Computed values

Compound, Symmetry, System, Functional, Remark, Result
Zr4CN, Cmmm, -, HSE06 hybrid DFT, -, lowest optical phonon at the zone centre (negative if imaginary) 76.36 cm⁻¹
Ca2Cu2AsSb, P-6m2, +2.4% equibiaxial strain in (10-10), DFT (PBEsol), without LO-TO splitting, top optical phonon 236 cm-1
Rb2LiScCl6, Fm-3m, -, GW (G0W0 from r2SCAN), -, calculated smallest direct gap 7.235 eV
MgCd5S4Te2, P1, -, DFT (PBEsol), doubtful, static permittivity 10.3
TaVN, P31m, -, MACE-MPA-0 (machine-learned potential), -, volume 12.1 Å³/atom
Ir7Ga, Fm-3m, -, HSE06 hybrid DFT, -, density of states within about 0.2 eV of the Fermi level 0.722 states/eV per atom
NaLiH2S2, C2, -, HSE06 hybrid DFT, -, calculated band gap 4.51 eV
CdCN2, R-3m, -1% equibiaxial strain in (0001), DFT (PBEsol), -, static permittivity 11.8